An ultrathin sheet of orthorhombic LiSnBr3 in Cmc2_1 (2 layers) was studied in r²SCAN+rVV10, where its average nearest-neighbor distance equals 2.554 angstrom, its geometric thickness (center to center of the outermost atoms) equals 19.30 angstrom and its avg. interlayer spacing equals 10.98 angstrom.
a (110)-oriented tetragonal ScHfN2 surface in P4/mmm (11.2 Å film) was studied in HSE, where its computed electronic band gap equals 0.00 eV.
Neutral v_Mg (4-fold site) in tetragonal magnesium boron nitride (Mg3BN3) in P4/mmm (56-atom cell, from the pure elements) was studied in GGA-PBEsol, where its ΔEf equals 4.58 eV.
A neutral Se vacancy (next to 3 Al) in a sheet of InAlSe3 (45-atom cell) was studied in r²SCAN (remark: doubtful), where its ionization energy equals 6.54 eV.
Within GGA-PBEsol, BeCd4Se5 in I-4 is found to have a CBM effective mass of 0.09 mₑ.
Within PET-MAD-S 1.6 (machine-learned potential), monoclinic In3Al3SeSTe4 in Cm (remark: doubtful: it includes the strain energy of another functional's geometry) is found to have a formation energy referenced to the Cm phases of In3Al3S2Te4 and In3Al3Se2Te4 of -0.269 meV per atom.
P_N (site 1 of 4) in monoclinic ScAlN2 in C2/m (1 in 16) was studied in PET-OMAD-S (machine-learned potential), where its energy of substitution equals 4.20 eV.
The (110) surface of PdTl2F6 in Fm-3m (12.1 Å film) was studied in optPBE-vdW (remark: doubtful: it includes the strain energy of another functional's geometry), where its E_surf equals 0.24 J m⁻².
Within HISS, the (100) surface of Y3GeTe2 in Immm (8.4 Å film) (remark: doubtful: it includes the strain energy of another functional's geometry) is found to have an E_surf of 1.11 J m⁻².
a (101)-oriented tetragonal Fe5AlSi4 surface in P4/mmm (10.8 Å film) was studied in DFT-LDA, where its total magnetic moment per atom equals 0.23 μB/atom.
P substituting for Sb in KBi2SbO6 in R3 (1 in 4) was studied in HSE (remark: doubtful: the cells may differ in a second way, such as a distortion that only some of them made, so their differences needn't come from the stated change), where its computed maximum gap around the Fermi energy equals 4.043 eV and its computed highest occupied to lowest unoccupied eigenvalue gap equals 4.043 eV.
Neutral v_Ir in hexagonal iridium monoboride (IrB) in P6_3/mmc (32-atom cell) was studied in r²SCAN, where its mean density of states in a window of roughly ±0.4 eV centred on EF equals 0.191 states/eV per atom.
Within HSE, neutral Ne_i in hexagonal HfZr6In in P-6m2 (24-atom cell) is found to have a mean density of states in a window of roughly ±0.4 eV centred on EF of 0.600 states/eV per atom.
orthorhombic Hg3Zn2Te5 in Imm2 was studied in r²SCAN+D4, where its computed electronic band gap equals 0.25 eV.
a (010)-oriented monoclinic RbCaBrI2 surface in P2_1/m (4.6 Å film) was studied in GGA-PBEsol, where its electron affinity (EA) equals 2.43 eV.
Within HSE, S_As (site 4 of 5) in orthorhombic GaAl6P2As5 in Imm2 (1 in 10) is found to have a computed maximum gap around the Fermi energy of 1.637 eV and a computed highest occupied to lowest unoccupied eigenvalue gap of 0.000 eV.